DFT results

Pd2Cu7 (P-31m) was studied in DFT-PBEsol, where its single-crystal elastic constant C33 equals 292.5 GPa, its single-crystal elastic constant C44 equals 52.46 GPa, its Poisson's ratio from the Hill-averaged bulk and shear moduli equals 0.355, its speed of sound (longitudinal, polycrystalline) equals 5.014 km s⁻¹, its vt (polycrystal) equals 2.377 km s⁻¹ and its Debye temperature from elastic constants equals 346.1 K.